Q: What does r²SCAN+rVV10 give for the band of the symmetric Si-C stretch of CH3 bonded to Si (one mode per cell) at the reacting site after the step C-H* + SiMe3(NMe2) → C-SiMe3* + HNMe2 on diamond(111), with one H on each top C atom (0.9 nm² cell) (remark: the product may have lower forms)?
A: The ν̃_harm is 643 cm-1 and the ν̃_harm with H replaced by ²H is 583 cm-1.